Calculated properties

A Sb atom occupying a Bi lattice site in La₄GeBiTe₂ [P2/m] (1 in 4) was studied in r2SCAN meta-GGA, where its density of electronic states g(E) within roughly 0.4 eV on either side of the Fermi level equals 0.334 states/eV per atom.
FeAl₆ [Cmcm] was studied in r2SCAN+SOC, where its density of electronic states g(E) within roughly 0.4 eV on either side of the Fermi level equals 0.307 states/eV per atom.
A P atom occupying a N lattice site in K₃N [P6₃/mcm] (16.7% P) was studied in GGA-PBEsol, where its density of electronic states g(E) within roughly 0.4 eV on either side of the Fermi level equals 0.791 states/eV per atom.
Within DFT-LDA, an Au atom occupying a Ta lattice site in D022 TaAl₃ (1 in 9) is found to have a density of electronic states g(E) within roughly 0.4 eV on either side of the Fermi level of 0.235 states/eV per atom.